DFT results

DFT (PBE) gives Hf2ZrSiO8 in P2 an electron band mass of 0.94 m_e. DFT (PBE) predicts that MgZnSiGeO6 in R3 has an electron band mass of 0.32 m_e. DFT (PBE) gives Al2O3 in Pbcn an electron band mass of 0.36 m_e. DFT (PBEsol) predicts that K2ReCl3Br3 in R3m (remark: doubtful) has an electron band mass of 1.50 m_e. rev-vdW-DF2 predicts that rhombohedral GaSc₃O₆ in R3 (-2% isotropic strain within the (0001) plane) has an electron band mass of 1.70 m_e. DFT (r2SCAN) predicts that MgLaLuO4 in I4mm has an electron band mass of 0.55 m_e. WC predicts that CaCl2 in P42/mnm has an electron band mass of 0.91 m_e. DFT (r2SCAN) predicts that orthorhombic MgZrTiO₅ in Amm2 (remark: doubtful) has an electron band mass of 2.93 m_e. DFT (PBE) predicts that orthorhombic MgZnO₂ in Pmmn (uniaxial strain ε = +2.4% along [001]) has an electron band mass of 0.25 m_e. DFT (PBE) gives orthorhombic aluminium tantalate in Cmmm an electron band mass of 0.87 m_e. PW91 predicts that rhombohedral Na₂TaNbO₆ in R3̄ (remark: doubtful) has an electron band mass of 0.48 m_e. DFT (PBE) gives rhombohedral MgZnSi₂O₆ in R3 an electron band mass of 0.39 m_e. Experiment gives SnO2 (P42/mnm) an electron mass of 0.3 m_e (density-of-states). AM05 predicts that cassiterite (stannic oxide) has an electron band mass of 0.14 m_e. DFT (PBEsol) gives BaSrTi2O6 in Fm-3m (-4.5% uniaxial strain along [111], other dimensions held) an electron band mass of 0.51 m_e. DFT (PBEsol) gives monoclinic Sn₃GeO₈ in C2/m (uniaxial strain ∥ [010]: -2.4%, transverse dimensions constant) an electron band mass of 0.21 m_e. r2SCAN+rVV10 gives cubic MoF6 in Im-3m (remark: doubtful) an electron band mass of 7.81 m_e. DFT (LDA) predicts that trigonal Sc₂Ge₂Te₅ in P3̄m1 has an electron band mass of 0.44 m_e. DFT (LDA) predicts that monoclinic Ga₂AlSbAs₂ in Cm (-1% isotropic strain within the (001) plane) has an electron band mass of 0.05 m_e. AM05 predicts that rhombohedral YInAl₂O₆ in R32 has an electron band mass of 0.35 m_e. DFT (PBE) predicts that cubic titanium orthosilicate in F4̄3m has an electron band mass of 3.53 m_e. DFT (r2SCAN) predicts that trigonal HfSiC₂ in P3m1 (-1.5% isotropic strain within the (112̄0) plane) has an electron band mass of 0.54 m_e. r2SCAN+rVV10 predicts that trigonal cobalt(II) chloride in P3̄m1 (in the CoBr₂ lattice) (remark: doubtful) has an electron band mass of 5.80 m_e. DFT (LDA) gives hexagonal InSc₅N₆ in P6̄m2 an electron band mass of 0.59 m_e. BLYP+D3 predicts that monoclinic NaMg₄LaBi₄ in P2/m has an electron band mass of 0.23 m_e.